Simulation summary

1. manganese monogermanide (MnGe) (#123): r²SCAN density 6.95 g/cm³, cohesive energy 3.58 eV/atom, states at Fermi level 0.555 per eV per atom
2. BaZnPtTe3 (P4/nmm): r²SCAN density 6.88 g/cm³, energy above competing phases 200 meV/atom, cohesive energy 3.51 eV/atom, states at Fermi level 0.22 per eV per atom